O interstitial at the asymmetric Σ23 (5 -14 3)/(-5 -13 6) grain boundary in bcc Mo (40.5° misorientation), number 82 of 86 candidate sites, most stable first, ranked by a machine-learned force field, solute areal density 0.66 nm⁻² by PBEsol (remark: not checked against measurements) -> solute energy relative to that at its most favourable site in bulk Mo (negative values indicate a segregation tendency) -0.39 eV